Calculated properties

HSE run on monoclinic Ga2O3, Va_Ga–Mg_Ga complex, 4-fold O-coordinated Ga site (mean distance 1.84 Å) and 6-fold O-coordinated Ga site (mean distance 2.00 Å), total magnetic moment 2 μB for q = -2 and 1 μB for q = -3, metastable configuration for q = -2 (remark: the pair isn't bound at some charges; an unsure charge correction; the host also self-traps holes; its two charges lie on unlike sites; such energies were too low in their lab check) finished: vertical photoluminescence energy for hole capture at charge -3 = 0.77 eV, vertical valence-band-to-defect transition energy, initial charge -2 = 3.37 eV
r2SCAN molecular dynamics run on Si0.5Ge0.5(100)-(2×1), with one Cl on each dimer atom, recoil ejection of GeCl from the surface, kick 50° from the outward normal at a random open azimuth to the group GeCl as a whole, which has 2 Ge-Ge and 1 Ge-Si bonds to the surface and whose Ge lies 2.05 Å below the highest atom, 1.22 nm² cell at 0 K, one trajectory after a recoil of 8.153 eV finished: increase in potential energy at t = 22.01 fs = 1.59 eV, increase in potential energy at t = 48.74 fs = 3.81 eV, increase in potential energy at t = 77.84 fs = 4.61 eV, increase in potential energy at t = 111.41 fs = 4.76 eV, increase in potential energy at t = 149.15 fs = 4.80 eV, increase in potential energy at t = 180.83 fs = 5.07 eV
RPBE on rescaled PBEsol geometries run on Pt [Fm-3m], freestanding (111) thin film (t = 1.13 nm), slab of 5 atomic layers, ordered Cl adlayer (7.5 atoms/nm²) on the top surface, 300 K, transport along [1-21] (remark: not checked against measurements; the adsorbed atoms are so close that they probably repel and overlap) finished: width-normalized ballistic conductance at ΔE_F = -0.2 eV = 22.3 G₀/nm, width-normalized ballistic conductance at ΔE_F = -0.1 eV = 22.8 G₀/nm, width-normalized ballistic conductance at ΔE_F = +0.1 eV = 18.3 G₀/nm, width-normalized ballistic conductance at ΔE_F = +0.2 eV = 16.5 G₀/nm
HSE06 on r2SCAN geometries run on amorphous oxide with a metal composition of In:Ga:Zn = 1:4:1, O atom (bonded to 1 In and 3 Ga; 2.83 Å from the defect) at an O vacancy holding two H (charge 0; as two H on metals; the missing O was bonded to 3 Ga and 1 Zn; nearest metals Ga at 1.7 Å, Ga at 2.0 Å, Ga at 2.4 Å, Zn at 2.7 Å and Ga at 3.5 Å) (remark: such values missed their lab check; a learned potential made the glass) finished: ¹⁷O quadrupolar coupling constant C_Q = 2.09 MHz
r²SCAN run on reduced-density amorphous InGaZnO4 (ρ = 4.75 g cm⁻³), In atom (with a share of the trapped electrons; neighbours O at 2.12, 2.17 and 2.22 Å; H at 2.22 Å; nearest metal In at 2.92 Å; 1.65 Å from the defect) at an O vacancy holding one H (charge -1; as H on metal; the missing O was bonded to 3 In; nearest metals In at 1.7 Å, In at 1.7 Å, In at 2.2 Å, Zn at 3.1 Å and Zn at 3.3 Å) (remark: such values missed their lab check, which had only other elements; a learned potential made the glass; it may ionize in a larger cell; metals trap two of the electrons, and in HSE06 such forms are almost never as stable as charge +1; the sign means little, as η is near 1) finished: C_Q(¹¹⁵In) = -307 MHz, asymmetry η_Q of the quadrupole coupling tensor = 0.96
HSE run on HfO2/SiO2 dielectric stack on the (001) surface of Si0.5Ge0.5 constrained in plane to the Si lattice constant, O atom (bonded to 2 Si at 1.60 Å with an angle of 158°; 4.2 Å from the defect's centre; 3.0 Å into the amorphous SiO2 from the SiO2/HfO2 interface nearest the channel's upper face) at a Si dangling bond (backed by two Si and one Ge) with added F (charge 0; 0.2 Å into the amorphous SiO2 from the Si0.5Ge0.5/SiO2 interface at the channel's upper face) in a stack (remark: one small model of the interface; the alloy is an ordered stand-in) finished: IAO partial charge on O in the ground state = -0.92 e
RPBE//r2SCAN+rVV10 run on β-Si3N4(0001) (clean surface), etch step *Si + *NH2 + HBr(g) → *Si-Br + NH3(g) (HBr turning NH2 into NH3; once the site has reacted with 2 HBr), computational cell spanning 1.50 nm² in the surface plane (remark: not checked against measurements; a ligand bridges two atoms, which the equation doesn't show; includes a rearrangement after desorption; the surface is metastable, as it has a lower form) finished: desorption energy of the gas-phase product = 1.19 eV
ωB97M-V//ωB97X-D3(BJ) run on gaseous W(CO)5(CNMe), name: pentacarbonyl(methyl isocyanide)tungsten (remark: not checked against measurements) finished: AEA (anion consists of loosely bound fragments) = 0.30 eV, vertical photodetachment energy of the anion (loosely associated fragments) = 2.67 eV
rev-vdW-DF2 on r2SCAN+rVV10 geometries run on vitreous Ta3N5, reaction Ta-N + HBr → Ta-Br + H-N of one molecule with one Ta-N bond, single reaction site picked for a low TS: breaking bond 1.9 Å, first shell of attacked Ta 6 N, first shell of leaving N 2 Ta, angle at leaving atom 145° (remark: the same calculation in r2SCAN+rVV10 missed its lab check on reaction energies; a learned potential made the glass; other bonds change too; the search is unsure in glasses with a metal; the molecule splits at another bond first; the attacked bond doesn't fully break) finished: energy of the product minus that of the free molecule plus the empty glass = 0.11 eV
GGA-PBEsol run on nickel at the coincidence-lattice interface of iridium (111) with the oxygen-terminated (0001) face of α-quartz SiO2, area per solute 0.83 nm², supercell with 13:4 surface cells, rotation angle 13.9°, in-plane strains in SiO2 of -0.4% and -0.4% (remark: the same calculation in r2SCAN missed its lab check; an idealized interface, with no sites tried inside the SiO2; the partner has distorted; may depend strongly on the coverage; the fracture surfaces are metastable; the bare oxygen-rich face may have a lower form) finished: solute-induced change in the work of separation per solute atom in the Rice-Wang model, solute on the Ir side after fracture (negative = embrittling) = 0.66 eV
r2SCAN with HSE06 band edges run on zinc blende GaP [F-43m], point defect B_i (remark: a lower state may be missing; a charge may not be stable; such peaks were too low in GaN) finished: peak emission energy E_em for hole capture at charge 0 (if radiative) = 0.63 eV
HSE06 on r2SCAN geometries run on indium zinc oxide (amorphous, 1 In per 1 Zn), Zn atom (bonded to 4 O; 3.53 Å from the defect) at interstitial H (charge -1; as H on metal; nearest metals In at 1.9 Å, In at 2.0 Å, In at 2.6 Å, In at 3.2 Å and In at 3.5 Å) (remark: such values missed their lab check; a learned potential made the glass; usually not the lowest form at this charge) finished: nuclear quadrupole coupling constant C_Q of ⁶⁷Zn = 18.3 MHz
HSE run on monoclinic ZrO2 [P21/c], Nb_Zr–F_O complex, charge +1, spin 1/2, on the O site with 3 Zr at a mean 2.09 Å, about C1 symmetry, nucleus: Zr with 7 O at 2.05 to 2.31 Å, 3.5 Å from the atom with the most spin (remark: hardly checked against measurements for such a metal; the isotropic part is numerically unsure by about 3 MHz; the isotropic part lacks core polarization) finished: isotropic ⁹¹Zr HFCC = -4.90 MHz
harmonic transition-state theory on optB88-vdW//rev-vdW-DF2 run on the reaction AlH(CH3)2* → AlH(CH3)* + CH3* on Al/Co-terminated CoAl(110) precovered with 6.6 CH3 per nm², 0.91 nm² cell (remark: the same calculation in rev-vdW-DF2 missed its lab check on clean surfaces' barriers; the saddle has no imaginary mode on a rigid slab; the layer rearranges into a higher form than its reference, and a lower one may exist) finished: base-10 logarithm of the reaction probability per incident gas molecule at 300 °C, if not blocked by the layer = -2.2
r²SCAN run on O vacancy near the interface of HfO2/SiO2 on the Si(001) substrate, in amorphous HfO2, 4.6 Å away from interface 3, which is the second interface between SiO2 and HfO2, with 3 bonds to Hf (remark: one site in one model; a metastable level in HSE06; the same calculation in HSE06 missed its lab check) finished: (+1/0) charge transition level above the Si VBM = 0.14 eV
r2SCAN+rVV10 run on Ge(100)-(2×1), with one H on each dimer atom, etch step (*Ge)2(*GeH)GeCl + Cl(g) → (*Ge)2GeCl2 + *GeH• (Cl• breaking the Ge-Ge dimer bond), 1.28 nm² cell (remark: not checked against measurements; without the halogen atom's spin-orbit coupling) finished: reaction energy from the separated reactants to the product = -1.88 eV
r2SCAN + transition-state theory run on H interstitial in amorphous In-Ga-Mg-O (In:Ga:Mg = 1:1:1), 154-atom cell, configuration 3 (remark: a learned potential made the glass; the activation energy is too high, to judge by measurements on In-Ga-Zn oxides) finished: activation energy for defect diffusion (charge +1, 100–400 °C) = 1.54 eV, Arrhenius pre-exponential of the diffusivity as log10(D_0 in cm²/s), q = +1, T = 100–400 °C = -1.0
r2SCAN+rVV10 run on clean monoclinic HfO2(001) slab, B atom (bonded to 4 H and B; 1.8 Å above the adsorbate-free surface's top heavy atom) of intact adsorbed B2H6, θ = 0.95 nm⁻² (remark: the surface is metastable, as it has a lower form; at best metastable, as a reacted form is lower; a bond of the surface opens) finished: shortest B-H bond distance = 1.18 Å, largest bond length d(B–H) = 1.33 Å, d_B-B = 1.70 Å
RPBE run on diffusion of the pair of substitutional Cl and a vacancy on Si sites along the coincidence interface of Si-terminated NiSi2(111) with Ti-terminated TiN(111), matched at 7:12 surface cells, rotated by 10.9°, TiN strained by -2.8% and -2.8% (remark: the same calculation in r2SCAN missed its lab check; an idealized interface) finished: migration energy along [-101] = 2.45 eV, migration energy along [1-21] = 2.45 eV, lowest activation energy for migration along the boundary minus that in the bulk = 0.89 eV, migration barrier in the easiest direction minus the bulk's, plus the segregation energy = -0.13 eV
r2SCAN+rVV10 run on clean Si(001)-(2×1), reaction H2S(g) → SH* + H* (dissociative adsorption) at facing atoms of two dimer rows (bare Si and bare Si), cell cross-section 2.36 nm² parallel to the surface (remark: not checked against measurements) finished: E_ads of the unreacted molecule (negative = bound) = -1.01 eV
RPBE on r2SCAN geometries run on W [Pm-3n], Rh migration by the vacancy mechanism, on W's site, paired with a vacancy of W (remark: not checked against measurements) finished: migration barrier in all three dimensions = 3.13 eV, highest transition-state energy among the impurity hops, referenced to the ground-state impurity–vacancy complex = 2.76 eV, solute–vacancy binding energy (positive = attractive) = 0.27 eV
HSE run on HfZrO4 [Pc], Co on Hf's site, polar orthorhombic phase, Hf and Zr in alternate (001) planes, charge +1, spin 1, about C1 symmetry, nucleus: Co with 6 O at 1.85 to 1.95 Å, part of the defect and with the most spin (remark: a lower, rearranged state exists; the ground state is unsure) finished: spin-up minus spin-down electron count in the atom's Voronoi cell = 1.146 electrons, s-projected spin magnetization within the atom's PAW sphere = 0.004 electrons, spin-up minus spin-down p occupation in the atom's PAW sphere = 0.014 electrons, integrated d spin density inside the atomic PAW sphere = 1.113 electrons
HISS run on alpha-Al2O3 [R-3c], point defect Cu_Al, total magnetic moment 1 μB for q = -1 and 0 μB for q = -2 (remark: this method missed its lab check) finished: (-/2-) level relative to the valence band maximum = 5.66 eV, (-/2-) level's depth below the conduction band minimum = 3.78 eV
rev-vdW-DF2 run on adsorbed CH2C(CH)CH2 → adsorbed CH2C(C)CH2 + adsorbed H on η2-CuAl(001) with Al/Cu termination, lattice axes labelled so that b < c < a finished: TS C···H distance (bond cleavage) = 2.03 Å, abs(ν_imag) at the TS, rigid slab = 604 1/cm, q_Bader(ads) at the TS = -2.22 e, ΔE_ZPE‡ for the forward reaction = -0.15 eV